Calculated properties

At the r²SCAN level, orthorhombic LuNiSi₂P [No. 65] (no spin) shows a formation energy of -0.7 eV/atom.

According to r²SCAN, tetragonal MoAlSi [No. 129] has a largest atomic moment of 0.31 μB, a magnetisation of 0.13 T, a size of the spin polarisation at Fermi level of 10 % and a lead of parallel spins over the best other order of 3 meV per magnetic atom.